Simulation summary

Ag1 C1 N1 O1 (Cmcm, no. 63), substitutional Si on the O site, 8.33% Si substitution by rVV10 -> net spin moment of the cell 2 μB, largest spin moment on one atom 0.160 μB
B1 Ga1 Ni3 (R-3m, no. 166) by DFT-r2SCAN -> volume 10.8 Å³/atom
Ru5 V3(100) surface (Pbam, no. 55), d_slab = 5.2 Å by DFT-HSE06 -> density of states within about 0.2 eV of the Fermi level 0.638 states/eV per atom
nickel dicyanamide (NiC₄N₆) (P4₂/mnm, no. 136), substitutional Ga on the Ni site, 1 of 4 replaced by r²SCAN+rVV10 -> substitution energy 0.33 eV
Bi3 La8 Se1 Te4 (R-3m, no. 166) by DFT-PBEsol -> density of states within about 0.4 eV of the Fermi level 0.554 states/eV per atom
Al3 Cu1 La2 Zn4 (P-4m2, no. 115), neutral missing Zn atom (site 3 of 3), 30-atom supercell, elemental reference states by DFT-PBEsol -> formation energy 1.19 eV
B-Nb2O5 (C2/c) by DFT-HSE06 -> calculated widest gap near the Fermi level 4.111 eV, calculated gap between filled and empty levels 4.111 eV; vs measured: Nb2O5 (phase not stated): band gap 3.41 eV
Ge3 Mg5 O12 Zn1 (P1, no. 1) by DD-RSH-CAM+SOC -> calculated band gap 7.61 eV
Hf2VPtSe6Te2 (Pm) by optB88-vdW -> density of states within about 0.4 eV of the Fermi level 0.402 states/eV per atom, spin polarisation near the Fermi level 56.81 %, largest spin moment on one atom 1.512 μB
ordered In₀.₇₅Al₀.₂₅As₀.₈₇₅Sb₀.₁₂₅ (P3m1, no. 156) by PET-OMat-S (machine-learned potential) -> elastic constant C44 21.96 GPa, Poisson's ratio (Hill average) 0.283, Vickers hardness (empirical estimate) 3.727 GPa
Fe1 Rh2 Ti3(110) surface (P4/mmm, no. 123), d_slab = 6.2 Å by DFT (LDA) (remark: doubtful) -> density of states within about 0.2 eV of the Fermi level 0.940 states/eV per atom
LaPbO2Cl (P21/m), Ba substituting for La, 1 in 6 by vdW-DF2 -> net spin moment of the cell 1 μB, largest spin moment on one atom 0.210 μB